DFT results

Compound & Space group & Case & experiment & Method & Remark & Surface energy [J/m²] \\
\hline
cubic LiNbFeSn(110) slab & F$\bar{4}$3m & 8.6 Å film & - & PBEsol & - & 1.92 \\
tetragonal La$_{5}$As$_{4}$Bi(110) slab & I4/mmm & 6.2 Å film & - & PET-OMat-S (machine-learned potential) & - & 0.48 \\
monoclinic K$_{2}$SrZn$_{2}$S$_{4}$(010) slab & C2/m & 8.0 Å film & - & r²SCAN+D3(BJ)-ATM & - & 0.72 \\
tetragonal Pd$_{4}$Cu(110) slab & I4/mmm & 5.8 Å film & - & MEAM (force field) & - & 1.69 \\
V4Pd5 & I4/mmm & (001) surface, 7.4 Å film & - & HSE06 & doubtful: it includes the strain energy of another functional's geometry & 1.59 \\
monoclinic PtPd$_{3}$P(100) slab & C2/m & 10.9 Å film & - & HSE06 & doubtful: it includes the strain energy of another functional's geometry & 1.39 \\
tetragonal ordered Hf$_{0.25}$Zr$_{0.5}$Ti$_{0.25}$N(110) slab & P4mm & 6.7 Å film & - & r2SCAN & - & 1.51 \\
trigonal CoPdSn$_{2}$(10$\bar{1}$0) slab & P$\bar{3}$m1 & 10.2 Å film & - & r2SCAN & doubtful: it includes the strain energy of another functional's geometry & 1.21 \\
orthorhombic YIr$_{2}$B$_{2}$(010) slab & Fddd & 9.2 Å film & - & r2SCAN & - & 1.99 \\
tetragonal LaAu$_{2}$GaSn(100) slab & P4/nmm & 6.8 Å film & - & MACE-MPA-0 (machine-learned potential) & - & 0.78 \\
tetragonal ordered PbS$_{0.5}$Se$_{0.5}$(101) slab & I4$_{1}$/amd & 10.7 Å film & - & r²SCAN+rVV10 & - & 0.42 \\
CaF2-type uranium dinitride(111) slab & - & 18.1 Å film & - & PET-OMat-S (machine-learned potential) & - & 0.99 \\
rhombohedral Cs$_{2}$SnHgBr$_{6}$(10$\bar{1}$0) slab & R$\bar{3}$ & 9.2 Å film & - & LDA & doubtful: it includes the strain energy of another functional's geometry & 0.18 \\
monoclinic In$_{2}$TiF$_{6}$(010) slab & C2/m & 7.5 Å film & - & r2SCAN & - & 0.13 \\
Zr2Co2Al & P4/mbm & (100) surface, 3.4 Å film & - & r2SCAN & - & 2.01 \\
tetragonal MgZn$_{2}$Te$_{3}$(100) slab & I$\bar{4}$m2 & 4.4 Å film & - & LDA & doubtful: it includes the strain energy of another functional's geometry & 0.41 \\
tetragonal Zr$_{4}$CN(110) slab & I4$_{1}$md & 8.1 Å film & - & PBEsol & - & 2.51 \\
TiVMo2N4 & P3m1 & (11-20) surface, 5.6 Å film & - & r2SCAN & - & 2.53 \\
rhombohedral Pt$_{2}$Sn$_{5}$(10$\bar{1}$1) slab & R$\bar{3}$m & 11.7 Å film & - & HSE06 & doubtful: it includes the strain energy of another functional's geometry & 0.55 \\
Ta7Ir6 & R-3m & (10-11) surface, 8.9 Å film & - & r2SCAN & - & 2.95 \\
omega-phase titanium(10$\bar{1}$1) slab & - & 20.5 Å film & Ti (phase not stated): mean surface energy = 1.69 J/m² (at melting point) & HSE06 & doubtful: it includes the strain energy of another functional's geometry & 2.29 \\
hexagonal CaAgBi(10$\bar{1}$0) slab & P6$_{3}$mc & 8.3 Å film & - & PBEsol & - & 0.88 \\
tetragonal Zr$_{2}$MoGe$_{2}$(100) slab & P4/mbm & 13.6 Å film & - & rev-vdW-DF2 & doubtful: it includes the strain energy of another functional's geometry & 2.31 \\
tetragonal CaNiSb$_{2}$(100) slab & P4/nmm & 8.6 Å film & - & r²SCAN+rVV10 & - & 0.79 \\
LaPdSi & I41md & (100) surface, 8.5 Å film & - & r²SCAN+D3(BJ)-ATM & - & 1.49 \\
monoclinic SrBiF$_{5}$(110) slab & C2/c & 8.4 Å film & - & SevenNet-l3i5 (machine-learned potential) & - & 0.35 \\
Cu2FeAlO4 & P-3m1 & (10-10) surface, 4.9 Å film & - & r2SCAN & - & 0.85 \\
Co3PdNi2 & P4/mmm & (101) surface, 4.9 Å film & - & PET-OMat-S (machine-learned potential) & - & 2.06 \\
Mg3Au2Zn2 & Cmmm & (100) surface, 10.1 Å film & - & r2SCAN & - & 1.03 \\
orthorhombic LaNiGe$_{2}$(001) slab & Cmcm & 8.4 Å film & - & LDA & doubtful: it includes the strain energy of another functional's geometry & 1.37 \\
trigonal TiWP$_{2}$(10$\bar{1}$0) slab & P$\bar{3}$m1 & 11.0 Å film & - & HSE06 & doubtful: it includes the strain energy of another functional's geometry & 1.79 \\
trigonal Mg$_{3}$Pd$_{4}$Al$_{2}$(10$\bar{1}$1) slab & P$\bar{3}$m1 & 10.3 Å film & - & SevenNet-0 (machine-learned potential) & - & 1.32 \\